Computed values

Ta4Nb5Pd [P4/mmm] by r²SCAN -> nearest neighbours (Ta–Nb) 2.82 Å, nearest neighbours (Nb–Pd) 2.83 Å
La4MgZn5 [P4/mmm] by r²SCAN -> volume 24.8 Å³/atom
Cs3Au2F [Cmcm] by r²SCAN -> electron mass (along a) 0.37 m_e, electron mass (along c) 0.84 m_e, electron mass (along b) 3.2 m_e
Y3Rh4 [R-3] by r²SCAN -> resistivity times mean free path along worst axis 23.0 ×10⁻¹⁶ Ω m²